First-principles data

Task: estimate the r2SCAN result for AsLuNSc (P21/m) (2 + 2 superlattice).
Answer: average DOS within approximately ±0.4 eV of the Fermi level 0.180 states/eV per atom

Q: What does rev-vdW-DF2 give for Mo2Ni3Pt3 (R-3m) (2 + 2 superlattice)?
A: The average DOS within approximately ±0.4 eV of the Fermi level is 1.321 states/eV per atom.

Task: estimate the rMS-RPBEl result for Au2In2Sb (P-3m1).
Answer: average DOS within approximately ±0.4 eV of the Fermi level 0.388 states/eV per atom

Task: estimate the HSE06 result for Al2Co2CuIn2Ni (Pmm2) (1 + 1 superlattice).
Answer: average DOS within approximately ±0.4 eV of the Fermi level 0.232 states/eV per atom, DOS spin polarization near EF -24.43 % and max. atomic spin moment ms 1.594 μ_B

Q: What does mBEEF give for Ag4AlLaY2 (P4/nmm) (2 + 2 superlattice)?
A: The average DOS within approximately ±0.4 eV of the Fermi level is 0.643 states/eV per atom.

Q: What does PBEsol give for Co4Fe2SiZn (P4/mmm) (1 + 1 superlattice)?
A: The average DOS within approximately ±0.4 eV of the Fermi level is 0.547 states/eV per atom, the DOS spin polarization near EF is -19.53 %, the max. atomic spin moment ms is 2.742 μ_B, the spin-orbit-induced magnetic anisotropy energy (positive for an easy axis) is -0.002 meV/atom, the Ku is -0.023 MJ/m³ and the M_orb for the most magnetic atomic species is 0.049 μ_B.

Q: What does PBEsol give for IrO2 (Pa-3)?
A: The average DOS within approximately ±0.4 eV of the Fermi level is 0.615 states/eV per atom.

Task: estimate the WC result for AuCdTi4 (P4/mmm) (1 + 1 superlattice).
Answer: average DOS within approximately ±0.4 eV of the Fermi level 0.857 states/eV per atom